{"compound": "α-cristobalite SiO₂(101) surface with 4.9 single silanol groups per nm²", "system": "C atom (in C10H10O3Sc; bonded to H and 2 C; C-C 1.35 to 1.49 Å) of the adsorbed product of the step O-Sc(C5H5)2* + O3 → O-Sc(C5H5)(C5H5O3)* (earlier: ScCp3 binds at O-H and loses Cp as CpH), adsorbed at a surface density of 0.61 × 10¹⁴ per cm²", "method": "HSE06 ΔSCF on r2SCAN+rVV10 geometries", "remark": "its lab check passed, but had no case like this; the product may have lower forms", "core-level C 1s binding energy (from the vacuum level of the adsorbate-free surface, calibrated to one measured line) [eV]": 289.15}